DFT results

VSn3Se8 (P-3m1, trigonal) by LDA (remark: doubtful: it includes the strain energy of another functional's geometry) => enthalpy of mixing ΔH_mix from the P-3m1 end members SnSe2 and VSe2 59.52 meV/atom
V3SnSe8 (P-3m1, trigonal) by r2SCAN+D3(BJ) (remark: doubtful: the cell and its end members may not have kept one structure) => enthalpy of mixing ΔH_mix from the P-3m1 end members SnSe2 and VSe2 71.65 meV/atom